Calculated properties

perovskite SrTiO3:Ba,Zr (2 Ba_Sr + 2 Zr_Ti per 8 f.u.) (one quasi-random cell, stress-free, space group Cc, pseudocubic axes a ≤ b ≤ c, single domain at 0 K and fixed strain) was studied in DFT-PBEsol (remark: the same calculation in r2SCAN+rVV10 missed its lab check; seems to include a switch that may be irreversible; the cell is polar, so this may be a frozen ferroelectric's response; omits the quantum motion that keeps real SrTiO3 non-polar), where its relative permittivity ε_r in the b direction from the D–E chord between ±1 MV/cm equals 171, its induced polarisation along the b axis at 1 MV/cm, in the stiffer sense equals 5.63 μC/cm², its dielectric energy density at 1 MV/cm applied in the less easily polarised sense of the b axis equals 2.65 J/cm³, its induced polarization ΔP at E = 1 MV/cm in the more polarizable sense of b equals 24.52 μC/cm² and its energy-storage density W at E = 1 MV/cm (E ∥ b, softer polarity) equals 8.44 J/cm³.